With ωB97M(2)//PBE0-D3(BJ), we obtain for the gas-phase reaction Al(C2H5)2Cl → Al(C2H5) + CH3CH2Cl (remark: not checked against measurements) a 298 K enthalpy of reaction of 320.9 kJ mol⁻¹.